Calculated properties

| Compound | Case | Functional | Remark | Result |
|---|---|---|---|---|
| amorphous InGaZnO4 with 6.9 OH groups/nm² | surface Ga atom (bonded to 4 O, and to O of the adsorbate; 2.3 Å below the adsorbate-free surface's top heavy atom) beside intact adsorbed iPrOH, surface coverage 0.86 nm⁻² | PBEsol ΔSCF on r2SCAN+rVV10 geometries | its lab check passed, but had no case like this; one small patch, and a learned potential made the glass; the surface is metastable, as it has a lower form; its calibration, in a metal, may not carry over | Ga 2p3/2 XPS peak position on a binding-energy scale zeroed at the adsorbate-free surface's vacuum level and calibrated with one measured line 1122.02 eV |
| pristine Ru(0001) | Ga atom (bonded to 3 C, and to 3 Ru of the surface) of intact adsorbed GaMe3, surface coverage 0.99 nm⁻² | PBEsol ΔSCF on r2SCAN+rVV10 geometries | its lab check passed, but had no case like this; its calibration, in a metal, may not carry over; at best metastable, as a reacted form is lower | Ga 2p3/2 core-electron binding energy (CEBE) from EF on a scale anchored to one measured line 1116.12 eV |
| bare GaAs(110) | surface Ga atom (bonded to 3 As, and to S of the adsorbate; 0.4 Å below the adsorbate-free surface's top heavy atom) beside intact adsorbed EtSH, coverage 0.74 per nm² | PBEsol ΔSCF on r2SCAN+rVV10 geometries | its lab check passed, but had no case like this; its calibration, in a metal, may not carry over | Ga 2p3/2 XPS peak position on a binding-energy scale zeroed at the adsorbate-free surface's vacuum level and calibrated with one measured line 1121.74 eV |
| hydroxylated (010) surface of β-Ga2O3 with OH densities of 5.8 nm⁻² (terminal) and 5.8 nm⁻² (bridging) | surface Ga atom (bonded to 4 O; 3.4 Å below the surface's top heavy atom; one of 4 alike) | HSE06 ΔSCF on r2SCAN+rVV10 geometries | its lab check passed, but had no case like this; its calibration, in a metal, may not carry over | Ga 2p3/2 core ionization energy (vacuum-level reference, calibrated using one measured peak) 1122.84 eV |
| bare (10-10) face of GaN | surface Ga atom (bonded to 3 N, and to O of the adsorbate; 0.1 Å below the adsorbate-free surface's top heavy atom) beside reacted MoO2Cl2 (split into ClMoO2 (on Ga and N) and Cl (on Ga)), surface coverage 1.01 nm⁻² | PBEsol ΔSCF on r2SCAN+rVV10 geometries | its lab check passed, but had no case like this; its calibration, in a metal, may not carry over; other products may be lower | Ga 2p3/2 XPS peak position on a binding-energy scale zeroed at the adsorbate-free surface's vacuum level and calibrated with one measured line 1121.72 eV |
| bare β-Si3N4(0001) | Ga atom (bonded to 3 N of the surface) of reacted GaMe3 (split into Ga (on N) and 3 × CH3 (on Si)), coverage 0.67 per nm² | HSE06 ΔSCF on r2SCAN+rVV10 geometries | its lab check passed, but had no case like this; the surface is metastable, as it has a lower form; its calibration, in a metal, may not carry over; other products may be lower | Ga 2p3/2 XPS peak position on a binding-energy scale zeroed at the adsorbate-free surface's vacuum level and calibrated with one measured line 1124.01 eV |